Crystal; Space group; Theory; Remark; Formation energy [eV per atom]
Mo2RuAl3; P63/mmc; rev-vdW-DF2; doubtful: it includes the strain energy of another functional's geometry; -0.3
Ag2HgGeTe4; I-42m, no. 121; DFT (PBEsol); -; -0.1
SiGeS2Se2; P21, no. 4; PET-OMAD-S+D3(BJ) (machine-learned potential); -; -0.4
Mg3Ir2PdIn3; P-62m, no. 189; DFT-LDA; -; -0.4